DFT results

Calculations on PbCdSn2Se3S (#8) with PET-MAD-S 1.6 (machine-learned potential) yield an average volume per atom of 26.5 Å3/atom.

With r2SCAN+rVV10, we obtain for V6Pd3NiAg2 (C2/m) an average volume per atom of 13.8 Å3/atom.

With B1WC, we obtain for AgAlTeSe (#24) an average volume per atom of 26.7 Å3/atom.

With r2SCAN+D3(BJ), we obtain for HfZrTi2S8 (#12) an average volume per atom of 20.8 Å3/atom.

With Stillinger-Weber (force field), we obtain for CdHgZn2Se4 (#8) an average volume per atom of 25.2 Å3/atom.

With PBEsol, we obtain for VW3B8 (#191) an average volume per atom of 8.4 Å3/atom.

Calculations on TaPtSi (#62) with vdW-DF3-opt1 yield an average volume per atom of 15.1 Å3/atom.

With PET-OMat-S (machine-learned potential), we obtain for YURh4B4C2 (#65) an average volume per atom of 12.3 Å3/atom.

With rev-vdW-DF2, we obtain for ordered CuS0.5Te0.5 (#99) an average volume per atom of 19.3 Å3/atom.

With PBEsol, we obtain for CdHg2SeTe2 (Cmc21) an average volume per atom of 32.3 Å3/atom.

Calculations on NbWS4 (#10) with rev-vdW-DF2 yield an average volume per atom of 18.6 Å3/atom.

With PBEsol, we obtain for PdNiF6 (#148) an average volume per atom of 11.7 Å3/atom.